First-principles data

r2SCAN+rVV10 run on SrGeSe2 in Pmc2_1, (110) facet (remark: about 0.4 eV more on a face of like energy) finished: semilocal electron affinity = 3.46 eV, semilocal ionisation energy = 4.35 eV
r²SCAN run on Ca(SeCN)2 in C2/c, (001) surface finished: semilocal electron affinity = 3.49 eV, semilocal ionisation energy = 6.88 eV
r2SCAN+rVV10 run on Cd2HgSeS2 in Cmc2_1, (100) facet finished: semilocal electron affinity = 5.21 eV, semilocal ionisation energy = 6.02 eV
r2SCAN+rVV10 run on SiSeS in P21/c, (100) surface finished: semilocal electron affinity = 3.42 eV, semilocal ionisation energy = 6.35 eV
r2SCAN+rVV10 run on BaPbSi2O6 in Cmcm, (010) surface finished: semilocal electron affinity = 0.34 eV, semilocal ionisation energy = 4.75 eV
r2SCAN+rVV10 run on BeCd3S4 in I-42m, (102) facet finished: semilocal electron affinity = 4.17 eV, semilocal ionisation energy = 6.37 eV
r²SCAN run on GaScO3 in P6_3cm, (11-20) facet finished: semilocal electron affinity = 2.86 eV, semilocal ionisation energy = 6.79 eV
r2SCAN+rVV10 run on AgCuZnSiTe4 in I-4, (102) surface (remark: about 0.4 eV less on a face of like energy) finished: semilocal electron affinity = 4.23 eV, semilocal ionisation energy = 4.84 eV
r2SCAN+rVV10 run on La2Sn2O7 (lanthanum stannate) in Fd-3m, (110) facet finished: semilocal electron affinity = 2.50 eV, semilocal ionisation energy = 6.06 eV
r2SCAN+rVV10 run on Sn2Zn2AsP3 in C2, (11-1) facet finished: semilocal electron affinity = 4.22 eV, semilocal ionisation energy = 5.25 eV
r²SCAN run on BaSe2C2N2 in C2/c, (001) facet finished: semilocal electron affinity = 2.78 eV, semilocal ionisation energy = 6.68 eV
r²SCAN run on ordered Hf0.5Ti0.5O2 in P2_12_12, (111) facet (remark: about 0.6 eV more on a face of like energy) finished: semilocal electron affinity = 4.56 eV, semilocal ionisation energy = 7.69 eV
r2SCAN+rVV10 run on TiPb3O5 in P2_1, (101) facet finished: semilocal electron affinity = 2.57 eV, semilocal ionisation energy = 5.52 eV
r2SCAN+rVV10 run on ordered CdTe0.75Se0.25 in P-43m, (110) facet finished: semilocal electron affinity = 4.47 eV, semilocal ionisation energy = 5.58 eV
r2SCAN+rVV10 run on In2Ba3O6 in I4/mmm, (001) facet finished: semilocal electron affinity = 3.13 eV, semilocal ionisation energy = 4.46 eV
r2SCAN+rVV10 run on CdAg2SiO4 in I-4, (001) facet (remark: the crystal distorts in a learned potential) finished: semilocal electron affinity = 5.00 eV, semilocal ionisation energy = 5.21 eV
r2SCAN+rVV10 run on Cs2GeO2Se in P-1, (101) facet (remark: about 1.7 eV less on a face of like energy) finished: semilocal electron affinity = 1.77 eV, semilocal ionisation energy = 4.90 eV
r2SCAN+rVV10 run on Ag3SbSe2S2 in C2, (100) facet finished: semilocal electron affinity = 4.98 eV, semilocal ionisation energy = 5.51 eV
r2SCAN+rVV10 run on orthorhombic potassium dihydrogen arsenate, (110) facet finished: semilocal electron affinity = 2.46 eV, semilocal ionisation energy = 7.29 eV
r²SCAN run on AlY3O6 in Cmc2_1, (110) facet finished: semilocal electron affinity = 0.36 eV, semilocal ionisation energy = 5.47 eV
r2SCAN+rVV10 run on InNaS2 in R-3m, (10-14) facet finished: semilocal electron affinity = 3.37 eV, semilocal ionisation energy = 5.73 eV
r²SCAN run on GaGd3O6 in Cmc2_1, (110) facet finished: semilocal electron affinity = 1.28 eV, semilocal ionisation energy = 5.42 eV
r2SCAN+rVV10 run on Ag2InBS4 in I-4, (101) surface (remark: from the mean of two faces 0.3 eV apart) finished: semilocal electron affinity = 4.34 eV, semilocal ionisation energy = 5.81 eV
r2SCAN+rVV10 run on Pb3SnTe4 in P4/mmm, (110) surface finished: semilocal electron affinity = 3.61 eV, semilocal ionisation energy = 3.99 eV